{"formula": "PbPdTeO6", "sg": "P-31c", "xc": "r2SCAN+SOC", "valence-band spin splitting [meV]": 0.00, "valence-band spin-splitting constant [eV Å]": 0.00, "conduction-electron spin splitting [meV]": 0.00, "spin-splitting coefficient α_CB [eV Å]": 0.00}